Calculated properties

Task: estimate the PBEsol result for a (11-20)-oriented CoNiSi4 surface in R-3m (9.4 Å thick).
Answer: average distance from each atom to its closest neighbor 2.289 Å, film thickness t from the outermost nuclear positions 7.626 Å and shortest nearest-neighbor distance 2.261 Å